Computed values

gaseous InCl3(NCMe), name: (acetonitrile)trichloroindium
functional: CCSD(T)//ωB97X-D3(BJ)
remark: not checked against measurements
vertical ionization energy: 10.93 eV
adiabatic ionization energy: 9.96 eV
adiabatic electron affinity (the anion is in loosely held pieces): 1.96 eV
anion vertical detachment energy (the anion is in loosely held pieces): 3.96 eV